r2SCAN+D3 gives orthorhombic RbOH·H2O [Cmc2_1] a magnetization M of 0.00 μB/atom.